At the r²SCAN with spin-orbit coupling, self-consistent level, the tantalum tungsten iron boride TaWFeB<sub>2</sub> (space group #65) shows a self-consistent r2SCAN magnetocrystalline anisotropy constant K of 4.83 MJ/m³ and a MCA energy per magnetic atom calculated self-consistently with r²SCAN of 1.633 meV.

At the r²SCAN level, the titanium boride Ti<sub>3</sub>B<sub>2</sub> (space group #127) shows a calculated density of 4.64 g/cm³, an energy relative to the most stable decomposition products of 77 meV per atom, a cohesion energy of 5.92 eV/atom and a total density of states (TDOS) at E<sub>F</sub> of 0.52 per eV per atom.

At the GGA-PBE level, the dysprosium iridium antimonide Dy<sub>4</sub>Ir<sub>7</sub>Sb<sub>6</sub> (space group #229) shows a volume of 20.0 Å3/atom.

At the r²SCAN level, the calcium zinc silicide Ca<sub>3</sub>Zn<sub>7</sub>Si<sub>5</sub> (space group #107) shows a calculated density of 4.45 g/cm³, an energy relative to the most stable decomposition products of 37 meV per atom, a cohesion energy of 2.98 eV/atom and a total density of states (TDOS) at E<sub>F</sub> of 0.17 per eV per atom.

According to r²SCAN, Li<sub>3</sub>Nd<sub>2</sub>LuSe<sub>2</sub>S<sub>4</sub> (space group #164) has a calculated density of 4.80 g/cm³ and an energy relative to the most stable decomposition products of 31 meV per atom.

According to r²SCAN, the Li-Ti-Ir-Sn compound LiTi<sub>2</sub>IrSn<sub>2</sub> (space group #122) has a shear modulus G of 45 GPa and an E-modulus of 117 GPa.

At the r²SCAN+rVV10 level, the Rb-In compound Rb<sub>2</sub>In<sub>3</sub> (space group #139) shows a volume of 37.1 Å3/atom.

At the HSE06 level, KBaBiWO<sub>6</sub> (space group #216) shows a theoretical electronic band gap of 3.03 eV.

According to r²SCAN, LiFeS2 (space group R3) has a maximum atomic magnetic moment μ<sub>max</sub> of 3.47 Bohr magnetons, a volume magnetization μ<sub>0M</sub> of 0.00 T and an energy of the lowest non-ferromagnetic order relative to the ferromagnetic state of -440 meV per magnetic atom.

According to r²SCAN+rVV10, Fr3AlCl6 (space group Pbcm) has a formation energy per atom of -2.17 eV/atom.

At the r²SCAN+U level, the potassium magnesium chromium fluoride K<sub>2</sub>MgCrF<sub>6</sub> (space group #131) shows a calculated density of 3.28 g/cm³ and an energy relative to the most stable decomposition products of 40 meV per atom.

According to r²SCAN, the cesium lithium osmium oxide CsLiOs<sub>2</sub>O<sub>6</sub> (space group #194) has a r2SCAN saturation magnetization μ_0M_s of 0.00 T.

According to r²SCAN+U, spinel Co2TiO4 (space group Fd-3m) has an energy relative to the most stable decomposition products of 34 meV per atom.

According to HSE06, NaSbSe<sub>2</sub> (space group #227) has a theoretical E<sub>g</sub> (direct) of 1.69 eV. Experimentally, NaSbSe2 (Fm-3m) has a band gap of 1.3 eV (298 K, approximate).

At the r²SCAN level, the rubidium mercury fluoride Rb<sub>3</sub>Hg<sub>2</sub>F<sub>7</sub> (space group #139) shows a volume of 19.7 Å3/atom.

At the r²SCAN+rVV10 level, RbAgBr<sub>3</sub>Cl (space group #5) shows a calculated density of 4.22 g/cm³, an energy relative to the most stable decomposition products of 59 meV per atom and a cohesion energy of 2.53 eV/atom.